Simulation summary

## ZrV₄N₅ in I4/mmm
DFT-PBE results
remark: doubtful: it includes the strain energy of another functional's geometry
formation energy from the elements: -1.09 eV/atom

## HfTi2ZrN4 in P2/m
AM05 results
average volume per atom: 10.5 Å3/atom

## Fe₃Pt₆Ni₂Ag in C2/m
DFT-PBE results
average volume per atom: 14.3 Å3/atom

## CdZnSeTe in R3m, biaxially strained by -3.6% in the (101̄0) plane, cell otherwise fixed
PET-OMat-S (machine-learned potential) results
remark: without LO-TO splitting
highest Γ-point phonon frequency: 220 cm^-1

## ScGa3O6 in Cm
DFT (r2SCAN) results
remark: doubtful: it includes the strain energy of another functional's geometry
formation energy from the elements: -2.46 eV/atom

## GeSi₂O₆ in C222
PET-OMat-S+D3(BJ) (machine-learned potential) results
average volume per atom: 14.7 Å3/atom

## LaZrBr₂ in R3m, biaxially strained by +1% in the (0001) plane
DFT (LDA) results
average electron speed at the Fermi level: 1.064 10⁵ m/s
E(ε) − E(0): 1.508 meV/atom
mean biaxial stress (tension positive): 0.770 GPa

## CdInS₂Cl in P2/m
WC results
electron effective mass: 0.18 m0

## CdHgSTe in R3m, biaxially strained by +3% in the (0001) plane, cell otherwise fixed
PET-OMAD-S (machine-learned potential) results
lowest zone-center optical phonon frequency (negative if imaginary): 22.80 cm^-1

## Pb2BiNbO6 in Pmm2
HSE06@PBE results
calculated lowest direct band-gap energy E_dir: 2.650 eV

## Ag₂In₂SSe₃ in C2
MACE-MPA-0 (machine-learned potential) results
average volume per atom: 28.1 Å3/atom

## Pb₂AsNbO₆ in Pmm2
DFT-PBEsol results
density: 7.815 g/cm3
⟨dNN⟩: 1.997 Å
a-axis length: 4.026 Å
b lattice parameter: 8.116 Å
cell length c: 4.410 Å
Nb-site bond length averaged over the 5 nearest neighbours: 1.959 Å

## MnFeNi₂ in Pmmm, biaxially strained by -2% in the (100) plane
MEAM (force field) results
average volume per atom: 11.4 Å3/atom

## Zr3N in R-3c, -1.5% biaxial strain in the (0001) plane
DFT-PBEsol results
density of states at the Fermi energy: 0.845 states/eV per atom
E(ε) − E(0): 6.449 meV/atom
mean biaxial stress (tension positive): -3.858 GPa

## RuMo₂Si₆ in P3̄m1
DFT-PBEsol results
average volume per atom: 15.2 Å3/atom

## MnFeSe₂ in P3̄m1, [0001] axis strained uniaxially by -0.8%
optB88-vdW results
net magnetization: 1.24 μ_B/atom

## Mn₂PtNi in Pmmm
LDA (VWN) results
mean density of states in a window of roughly ±0.2 eV centred on EF: 0.739 states/eV per atom
average electron speed at the Fermi level: 3.471 10⁵ m/s
spin polarization near the Fermi level: -28.59 %
max. atomic spin moment ms: 3.500 μ_B

## Nb6CN2 in P312
DFT (r2SCAN) results
mean density of states in a window of roughly ±0.2 eV centred on EF: 0.308 states/eV per atom

## Ru3Rh in Pmm2
DFT (LDA) results
calculated E_gap: 0.00 eV

## Zr₅TaC₄ in P3m1
DFT (r2SCAN) results
average volume per atom: 15.4 Å3/atom

## TiWIn₆ in C2/m
PET-OMat-S (machine-learned potential) results
formation energy from the elements: 0.26 eV/atom

## Ge₃SiO₈ in C2/m, [001] axis strained uniaxially by -2.4%
HSE06@PBE results
calculated E_gap: 4.40 eV

## WVO₄ in Cmmm
BLYP results
net magnetization: 0.34 μ_B/atom

## Cd₃BiPAs₂ in P6̄m2
PBE+D3 results
remark: doubtful: it includes the strain energy of another functional's geometry
formation energy from the elements: 0.10 eV/atom